{"formula": "Ca2MgIn3", "sg": "Fmmm", "xc": "r²SCAN", "Re(ε) at 633 nm": -9.2, "imaginary permittivity ε″ at 633 nm": 22}
{"formula": "Ag3Cl3F2", "sg": "No. 8", "xc": "r²SCAN", "E_above_hull [meV/atom]": 53, "cohesive energy [eV atom⁻¹]": 2.61, "theoretical density [g/cm^3]": 4.29}
{"formula": "ScAgZn4", "sg": "No. 191", "xc": "r²SCAN", "unscreened intraband plasma energy [eV]": 5.17, "minimum principal-axis bare plasma energy ħω_p,min [eV]": 4.90, "lowest plasmon energy [eV]": 3.69, "photon-energy span of the clear window above the plasmon [eV]": 0.00, "plasmonic quality factor −ε_1/ε_2 at 633 nm": 0.52, "absorptance averaged over the solar spectrum in the opaque limit [%]": 34}
{"formula": "PdAuBi", "sg": "I4mm", "xc": "r²SCAN", "V_zz at the Pd nucleus [×10²¹ V/m²]": -1.47, "quadrupole asymmetry parameter for palladium": 0.00, "magnitude of e²qQ/h at the Pd site [MHz]": 23.5, "highest-frequency Pd NQR line [MHz]": 7.06, "V_zz at the Bi nucleus [×10²¹ V/m²]": -18.1, "quadrupole asymmetry parameter for bismuth": 0.00}